With r2SCAN, we obtain for the cobalt nickel germanide CoNi15Ge4 (P4/mmm, tetragonal) a Co magnetic moment of 2.14 μ_B. Calculations on the barium thulium iron oxide BaTmFe4O7 (P21, monoclinic) with r2SCAN+U shifted to the HSE06 gap yield a zero-frequency electronic refractive index of 2.07, a high-frequency dielectric constant of 4.30, a real refractive index (589 nm) of 2.25, a static electronic birefringence of 0.046, a birefringence at 589 nm of 0.152 and a direct absorption edge (α = 1 μm⁻¹) of 2.33 eV. Calculations on KSnCl2F (P21/m) with r2SCAN+rVV10 yield a 3p orbital population per Cl atom (occupied states) of 5.5, a normalized first moment of the occupied Cl 3p projected density of states about the VBM of -2.39 eV, a 2p orbital population per F atom (occupied states) of 5.6 and a normalized first moment of the occupied F 2p projected density of states about the VBM of -4.02 eV. With r2SCAN+rVV10, we obtain for CaLa4Y3Se8 (R-3m) a 5d orbital population per La atom (occupied states) of 2.2, a 4f orbital population per La atom (occupied states) of 0.2, an occupied La 4f band center relative to the Fermi level of -2.35 eV, a 4d orbital population per Y atom (occupied states) of 2.1, a 4p orbital population per Se atom (occupied states) of 4.6 and an occupied Se 4p band center relative to the Fermi level of -4.72 eV. With r2SCAN, we obtain for Fe2CoIr9 intermetallic (P4/mmm, tetragonal) a 3d orbital population per Fe atom (occupied states) of 6.5, an occupied Fe 3d band center relative to the Fermi level of -3.60 eV, a 3d orbital population per Co atom (occupied states) of 7.6, an occupied Co 3d band center relative to the Fermi level of -2.91 eV, a 5d orbital population per Ir atom (occupied states) of 7.9 and an occupied Ir 5d band center relative to the Fermi level of -3.55 eV. With r2SCAN+U, we obtain for MnFe2Sb2(PO4)6 (R-3, rhombohedral) a volume dependence of the magnetic moment, ∂ln m/∂ln V of 0.02 and a bulk modulus under hydrostatic loading of 68.7 GPa. Calculations on YbNiAl (P-62m) with r2SCAN yield a C11 of 129 GPa, a C12 of 56.6 GPa, a C13 of 78.3 GPa, a C33 of 110 GPa and a C44 of 51.3 GPa. Calculations on Na2Ba6Nb2O9(PO4)2 (P-3m1, trigonal) with r2SCAN yield a splitting of the top two valence bands of 0.02 eV. Calculations on tetradymite-type Sb2Te2Se (R-3m, rhombohedral) with r2SCAN+rVV10 yield an average QTAIM charge of Sb of 0.74 e, an average QTAIM charge of Te of -0.36 e and an average QTAIM charge of Se of -0.75 e. With r2SCAN, we obtain for Ti2VC2 (Cmcm) a formation energy per atom of -0.72 eV atom⁻¹. With r2SCAN+rVV10, we obtain for C11H11Cl2N3O3 (P-1) a m*_DOS (electrons) of 6.1 m0, an effective density of states in the conduction band at 300 K of 3.8e+20 cm⁻³, an E_CB2 − E_CB1 of 0.04 eV, a hole effective mass of 3.0 m0, a hole DOS effective mass of 5.2 m0 and an effective density of states in the valence band at 300 K of 3e+20 cm⁻³. With r2SCAN, we obtain for NiRhPtSn (F-43m) a real part of the dielectric function at 633 nm of 6.5 and a dielectric loss factor ε″ at 633 nm wavelength of 17. Calculations on ScNiRuAl intermetallic (F-43m, cubic) with r2SCAN yield a small-sphere absorption in water over the 400–700 nm range of 16 μm²/μm³ and a small-sphere absorption in water over the 700–1350 nm range of 6.7 μm²/μm³. With r2SCAN, we obtain for CaCu4Sn2 (I4/mcm) an average QTAIM charge of Ca of 1.40 e, an average QTAIM charge of Cu of -0.27 e and an average QTAIM charge of Sn of -0.17 e. Calculations on Sc3Ir2In4 intermetallic (P-6, hexagonal) with r2SCAN yield a calculated SOC-corrected band gap of 0.00 eV. With r2SCAN, we obtain for the praseodymium holmium sulfide PrHoS3 (Cmcm, orthorhombic) an effective electron mass in the a direction of 0.41 m0, a me* along c of 0.67 m0 and an electron effective mass along the b axis of 0.67 m0.